{"compound": "hexagonal YInO3(11-20) surface", "space_group": "P6_3cm, hexagonal", "system": "terminated by O over 2 O, 3 In, 2 O, O and Y6O6", "method": "r2SCAN meta-GGA", "γ_surf [J m-2]": 1.04}
{"compound": "post-perovskite MgGeO3", "space_group": "Cmcm, orthorhombic", "system": "Ge(i) defect", "method": "HSE06 hybrid DFT", "remark": "further charges may be stable", "transition level ε(2+/4+) measured from the VBM [eV]": 2.30, "transition level ε(2+/4+) measured down from the CBM [eV]": 2.43, "transition level ε(0/2+) measured from the VBM [eV]": 3.87, "transition level ε(0/2+) measured down from the CBM [eV]": 0.86}
{"compound": "low quartz (SiO2)", "system": "Va(O)-C(Si) pair", "method": "HSE06 hybrid DFT", "remark": "C_Si–v_O(+2) may not be converged; C_Si–v_O(0) may not be converged; C_Si–v_O(0) has rearranged away from the named sites", "transition level ε(0/2+) measured from the VBM [eV]": 3.77, "transition level ε(0/2+) measured down from the CBM [eV]": 4.01}
{"compound": "half-Heusler ScNiSb", "space_group": "F-43m, cubic", "system": "Sn(Sb) defect, in the growth that favours it most", "method": "r2SCAN with HSE06 band edges", "remark": "Its formation energy is below zero at every Fermi level, so either the crystal takes up this defect in bulk, or a competing phase that would limit it isn't listed", "defect formation energy E^f for a mid-gap Fermi level [eV]": -0.45}
{"compound": "cubic BaPtSi(110) surface", "space_group": "P2_13, cubic", "system": "terminated by Ba over BaPtSi", "method": "r2SCAN meta-GGA", "workfunction [eV]": 2.09}
{"compound": "cubic ordered Ba0.25Sr0.5Ca0.25(110) surface", "space_group": "Fm-3m, cubic", "system": "terminated by BaSr2Ca over BaSr2Ca", "method": "r2SCAN meta-GGA", "azimuthally averaged tensile surface stress [N/m]": -0.1}
{"compound": "tetragonal Zr3P", "space_group": "P4_2/n, tetragonal", "method": "r2SCAN meta-GGA", "formation energy per atom [eV atom⁻¹]": -0.94}
{"compound": "TiCuIn", "space_group": "Cmcm", "system": "(110) surface, ending in In over Cu", "method": "r2SCAN meta-GGA", "local moment on the titanium atoms nearest the surface [μ_B]": 0.66}
{"compound": "triclinic CuC2NH2Br(1-10) surface", "space_group": "P-1, triclinic", "system": "terminated by H over H", "method": "r2SCAN+rVV10", "γ_surf [J m-2]": 0.21}
{"compound": "cubic YSc3O6", "space_group": "Ia-3, cubic", "system": "Zr(Y) defect", "method": "HSE06 hybrid DFT", "photoluminescence linewidth at 300 K for recombination of a valence-band hole with the defect in charge state 0 [eV]": 0.67}
{"compound": "h-BN", "system": "C(N) defect", "method": "r2SCAN+rVV10 with HSE06 band edges", "remark": "further charges may be stable; The perfect crystal gains by a distortion that a defect or a carrier set off in another calculation, so it is probably unstable at 0 K, and these numbers are for the undistorted form", "zero-phonon line (ZPL) for hole capture at q = -1 [eV]": 2.46, "lattice relaxation energy for hole capture by the -1 charge state [eV]": 0.32, "average phonon energy for hole capture in charge state -1 [meV]": 165, "lower limit on the Huang–Rhys factor for hole capture by a center of charge -1": 2.0, "classical NMP hole-capture barrier (initial charge state -1) [eV]": 3.53, "emission peak energy for radiative hole capture in charge state -1 [eV]": 2.14}
{"compound": "rhombohedral PbSnTe2(10-14) surface", "space_group": "R3m, rhombohedral", "system": "terminated by Te over Pb, from the bulk band edges", "method": "r2SCAN+rVV10", "VBM depth below vacuum [eV]": 4.03}